* monoclinic HfO$_{2}$(001) hydroxylated to 7.6 bridged OH groups/nm², O atom (in C5HF6O2; bonded to C, and to Hf of the surface) of reacted hexafluoroacetylacetone (enol) (split into C5HF6O2 (on Hf) and H (on O)), adsorbed at an areal density of 0.95/nm²: PBEsol ΔSCF on r2SCAN+rVV10 geometries (remark: not checked against measurements; other products may be lower) O 1s chemical shift relative to O bonded to C in gas-phase Hhfac -1.90 eV
* ordered Hf$_{0.5}$Zr$_{0.5}$O$_{2}$ (space group P-1), Mn$_\text{Zr}$, ordered phase of the alloy: r²SCAN Q$_{Bader}$(Mn), q = +1 2.02 e, Q$_{Bader}$(Mn), q = 0 2.00 e, Q$_{Bader}$(Mn), q = -1 1.84 e, Q$_{Bader}$(Mn), q = -2 1.54 e
* amorphous SiO2 with 4.1 OH per nm², band of the antisymmetric Hf-O stretch of OH bonded to Hf (mixed with the motion of the slab's own bonds; one mode per cell) at the reacting site before the step O-H* + O-Hf(OH)3* → (O)2Hf(OH)2* + H2O (earlier: HfCl4 binds at O-H and loses Cl as HCl, then H2O replaces the grafted group's Cl with OH, releasing HCl (three times)), 1.5 nm² cell: r2SCAN+rVV10 (remark: one small patch, and a learned potential made the glass; less sure, as it couples to atoms that were held) proportion of the band due to the named motion 51 %
* titanium trialuminide (space group I4/mmm), freestanding (112) thin film (t = 1.37 nm), TiAl3-type structure, 6-atomic-layer film: r²SCAN (remark: this method missed its lab check on elements' work functions; magnetic here, unlike the bulk, perhaps spuriously) Φ 4.16 eV